## c-Si, H–O complex (H_i–O_i), charge 0, spin 1/2, about Cs symmetry, nucleus: Si with 1 H at 1.72 Å and 3 Si at 2.32 Å, with the most spin
HSE06 results
remark: this charge is never the stable one; probably depends on the cell's size; the isotropic part lacks core polarization
isotropic ²⁹Si hyperfine coupling a: -74.1 MHz
axial ²⁹Si hyperfine coupling b (A∥ = a + 2b): -25.8 MHz

## the gas-phase dissociative electron attachment e⁻ + WOCl4(NHMe2) → WCl4(NHMe2)⁻ + O
r2SCAN-D4//ωB97X-D3(BJ) results
remark: not checked against measurements
thermochemical threshold energy at 0 K: 4.21 eV

## indium gallium oxide (amorphous, 1 In per 5 Ga), Ga atom (neighbours O at 1.88, 1.89, 1.89, 1.93 and 2.06 Å; nearest metal Ga at 2.97 Å; 4.84 Å from the defect) at an O vacancy (charge +1; the missing O was bonded to 3 Ga; nearest metals Ga at 1.8 Å, Ga at 2.2 Å, Ga at 2.4 Å, Ga at 3.4 Å and Ga at 3.5 Å)
r2SCAN results
remark: a learned potential made the glass; this form is never the stable one in HSE06
net s spin on the atom (in its PAW sphere): 0.001 electrons
net p spin on the atom (in its PAW sphere): 0.001 electrons
net d spin on the atom (in its PAW sphere): 0.001 electrons

## a (110) superlattice of rutile TiO2 and GeO2, 1 and 1 cation planes in turn, stress-free, space group Pmmm, the ideal rutile cell's axes a ≤ b, single domain at 0 K and fixed strain
r2SCAN+rVV10 with PBEsol's Born charges and ε∞ results
remark: this method missed its lab check; functionals disagree on whether it's polar; undoped rutile TiO2 comes out much too soft
lowest principal static permittivity: 27.4
middle principal static permittivity: 50.1
highest principal static permittivity: 304

## atomic Cl adsorbed on α-cristobalite SiO2(101) with 4.9 Cl per nm², coverage 0.61 per nm²
rev-vdW-DF2//r2SCAN+rVV10 results
remark: not checked against measurements
adsorption energy (negative if bound): -0.44 eV
adsorption energy (against half a free Cl2 molecule): 0.98 eV

## gas-phase reaction GeCl3(NEtMe) → GeCl3(NHMe) + C2H4
transition-state theory on CCSD(T)//PBE0-D3(BJ) results
remark: not checked against measurements
log10 of the high-pressure rate constant in s⁻¹ (200 °C): -20.0
log10 of the high-pressure rate constant in s⁻¹ (300 °C): -14.2
log10 of the high-pressure rate constant in s⁻¹ (400 °C): -10.0

## clean AlN(0001)-(2×2) with Al adatoms, reaction C3H8(g) → CH(CH3)2* + H* (dissociative adsorption; CH(CH3)2 goes to the Al rest atom and H to the Al adatom) at an adatom and the nearest rest atom (bare Al and bare Al), 1.00 nm² simulation cell
r2SCAN+rVV10 results
length of the new C-Al bond in the product: 2.07 Å
length of the new H-Al bond in the product: 1.74 Å

## gas-phase dissociation InCl2(SMe)⁺ → InCl2 + SMe⁺
ωB97M-V//ωB97X-D3(BJ) results
remark: not checked against measurements
dissociation energy at 0 K: 2.80 eV

## the gas-phase dissociative ionization e⁻ + CH2FCN → CH2F⁺ + CN + 2 e⁻, parent molecule: fluoroacetonitrile
r2SCAN-D4//ωB97X-D3(BJ) results
thermochemical threshold energy at 0 K: 14.02 eV

## gas-phase reaction Hf(OMe)4(NH2Me) → Hf(OMe)4 + MeNH2
a collision-limit estimate on ωB97M-V//PBE0-D3(BJ) results
remark: not checked against measurements
log10 of an upper bound on the high-pressure rate constant in s⁻¹ (200 °C): 9.6
log10 of an upper bound on the high-pressure rate constant in s⁻¹ (300 °C): 10.9
log10 of an upper bound on the high-pressure rate constant in s⁻¹ (400 °C): 11.8

## cleavage of the Zr–O bond by aqueous HF2⁻ in the Zr(OH)3-OZr(OH)3 cluster model of ZrO2, explicit solvation by 3 further H2O, 1 mol dm⁻³ etchant, mechanism in which the metal first coordinates the new ligand
LC-ωPBE-D3(BJ)/SMD//B3LYP-D4 results
remark: this method missed its lab check; includes the metal's uptake of water; the metal may hold too few waters; forms with a further bridge, which can be much lower, were left out
Gibbs energy of the reactant complex relative to the separated reactants (25 °C): -25.5 kJ/mol
Gibbs energy of the first transition state relative to the separated reactants (Zr-F forms, 25 °C): -8.7 kJ/mol
Gibbs energy of the first intermediate relative to the separated reactants (with the bond whole and a new group other than water on the metal, 25 °C): -89.5 kJ/mol
Gibbs energy of the second transition state relative to the separated reactants (Zr-F forms, 25 °C): -47.6 kJ/mol
Gibbs energy of the second intermediate relative to the separated reactants (with the bond whole and a new group other than water on the metal, 25 °C): -116.6 kJ/mol
Gibbs energy of the third transition state relative to the separated reactants (2 H transfers, 25 °C): -82.5 kJ/mol

## La3Sn4 (No. 63), r2SCAN-optimized geometry with lattice parameters a < b < c
r2SCAN results
product ρλ of resistivity and mean free path (constant mean free path, along a): 34.4 ×10⁻¹⁶ Ω m²
product ρλ of resistivity and mean free path (constant mean free path, along b): 61.1 ×10⁻¹⁶ Ω m²
product ρλ of resistivity and mean free path (constant mean free path, along c): 30.9 ×10⁻¹⁶ Ω m²
product ρλ of resistivity and mean free path (constant mean free path, from the conductivity's mean over directions): 38.5 ×10⁻¹⁶ Ω m²